First-principles data

We ran HISS on the (11$\bar{2}$0) CsKCd$_{2}$Sb$_{2}$ surface (space group No. 164) (9.6 Å film) and found that its electron affinity is 2.59 eV.
When the (110) CsBr$_{2}$ surface (space group No. 139) (3.4 Å film) is calculated with HISS+SOC, the electron affinity is 2.66 eV.
When the (001) ZnO surface (space group No. 62) (7.8 Å film) is calculated with DFT-LDA, the electron affinity is 4.42 eV. Measurements on ZnO (P63mc) find an electron affinity of 4.3 eV (quoted as conduction band energy).
When the (11$\bar{2}$0) Mg$_{4}$SeTe$_{3}$ surface (space group No. 160) (4.5 Å film) is calculated with r2SCAN meta-GGA, the electron affinity is 2.81 eV.
We ran HSE06 hybrid DFT on the (100) surface of MgCd4S3Te2 (space group I-4m2) (8.6 Å film) and found that its electron affinity is 3.80 eV.
When the (010) Pb$_{2}$CdSe$_{2}$Te surface (space group No. 71) (12.1 Å film) is calculated with r2SCAN meta-GGA, the electron affinity is 3.91 eV.
When the (010) RbKC$_{2}$ surface (space group No. 62) (14.3 Å film) is calculated with r2SCAN+D3(BJ)-ATM, the electron affinity is 0.48 eV.
When the (110) InGaSb$_{2}$ surface (space group No. 26) (15.4 Å film) is calculated with DFT (PBEsol), the electron affinity is 4.02 eV.
We ran r2SCAN meta-GGA on the (010) surface of Cd3O2Cl2 (space group P21/c) (10.1 Å film) and found that its electron affinity is 4.56 eV.
When the (110) Ga$_{2}$AsBi surface (space group No. 122) (14.9 Å film) is calculated with EV93, the electron affinity is 3.59 eV.
We ran HISS on a 2D slab of Nb$_{2}$Mo$_{2}$S$_{3}$Se$_{5}$ (space group No. 8) (1 layer) (remark: doubtful) and found that its electron affinity is 5.74 eV.
We ran HSE12s on the (010) Bi$_{3}$SbSe$_{6}$ surface (space group No. 11) (6.1 Å film) (remark: doubtful: the cells may differ in a second way, such as a distortion that only some of them made, so their differences needn't come from the stated change) and found that its electron affinity is 4.01 eV.